Computed values

Calculations on ScSbO4 (Cmmm) with r²SCAN yield a net moment of 0.00 μB/atom.
With r²SCAN, we obtain for trigonal Zr9C (No. 164) a net moment of 0.00 μB/atom.
Calculations on monoclinic Y2NiSiO6 (No. 4) with r²SCAN+U yield a net moment of 0.00 μB/atom.
With r²SCAN+rVV10, we obtain for triclinic AgSc2O2(PO4) (No. 2) a net moment of 0.00 μB/atom.
With r²SCAN, we obtain for monoclinic Co2Ni4B (No. 12) (remark: the magnetic order is undecided) a net moment of 0.65 μB/atom.
With r²SCAN+rVV10, we obtain for hexagonal BAsF6 (No. 194) a net moment of 0.00 μB/atom.
With r²SCAN, we obtain for monoclinic ZrMo2O5 (No. 5) a net moment of 0.01 μB/atom.
With r²SCAN, we obtain for tetragonal TiIn2C (No. 139) a net moment of 0.00 μB/atom.
With r²SCAN, we obtain for orthorhombic Li3Mn4CuP4 (No. 49) a net moment of 0.00 μB/atom.
With HSE06, we obtain for monoclinic LiMg8Mn2ScV3O15 (No. 8) a net moment of 0.00 μB/atom.
Calculations on tetragonal BaBe2N2 (No. 140) with SCAN yield a net moment of 0.00 μB/atom.
Calculations on CaRu2Se5 (P21/m) with r²SCAN yield a net moment of 0.00 μB/atom.
With r²SCAN, we obtain for ThCuAsSe (P3m1) a net moment of 0.00 μB/atom.
With r²SCAN, we obtain for orthorhombic ZrTi2N4 (No. 63) a net moment of 0.00 μB/atom.
With r²SCAN+U, we obtain for hexagonal FeScO3 (No. 194) a net moment of 0.00 μB/atom.
With r²SCAN+U+rVV10, we obtain for trigonal MnGeTeO6 (No. 150) a net moment of 0.00 μB/atom.
Calculations on Sc3Ge2 (Pnma) with r²SCAN (remark: the magnetic order is undecided) yield a net moment of 0.18 μB/atom.
With r²SCAN, we obtain for rhombohedral LaAlGe3 (No. 160) a net moment of 0.00 μB/atom.
Calculations on RuInAs2 (Pm) with r²SCAN+rVV10 yield a net moment of 0.00 μB/atom.
With r²SCAN+rVV10, we obtain for Zn4InP5 (P-3m1) a net moment of 0.00 μB/atom.
With r²SCAN, we obtain for trigonal Mn3MoN4 (No. 156) a net moment of 0.00 μB/atom.
With r²SCAN+U, we obtain for rhombohedral CuCoO2 (No. 166) a net moment of 0.00 μB/atom.
With r²SCAN+rVV10, we obtain for monoclinic FePb2Sb (No. 12) (remark: the magnetic order is undecided) a net moment of 0.67 μB/atom.
With r²SCAN, we obtain for orthorhombic PbHg2F6 (No. 71) a net moment of 0.00 μB/atom.